DFT results

r2SCAN meta-GGA predicts that Zr3Mn on amorphous HfSiO4 (remark: a learned potential made the glass; this method failed a lab check: effective work function on HfO₂) has an effective work function of 3.807 eV.